| Crystal | Case | Theory | Remark | O K-edge absorption threshold (taken at a cross-section of 0.25 Mb) [eV] | Center of mass of the O K-edge XAS spectrum between 528 and 548 eV [eV] | O K-edge XANES peak energy (peak 1 of 3) [eV] | O K-edge NEXAFS peak energy (2nd peak out of 3) [eV] | O K-edge absorption peak energy (3rd of 3 peaks) [eV] |
|---|---|---|---|---|---|---|---|---|
| amorphous InGaZnO4 | O atom (neighbours Ga at 1.85 Å (which has 4 O), Zn at 1.89 Å (3 O), Zn at 1.98 Å (4 O); 3.93 Å from the defect) at an O vacancy (charge +2; the missing O was bonded to 2 Ga and 1 Zn; nearest metals Zn at 1.8 Å, Ga at 2.2 Å, Ga at 2.3 Å, Zn at 2.9 Å and Zn at 3.4 Å), 1 eV broadening, energy scale calibrated to ZnO's measured peak | LAK with a full core hole on r2SCAN geometries | such values missed their lab check; a learned potential made the glass | 531.90 | 538.38 | 532.9 | 535.7 | 541.2 |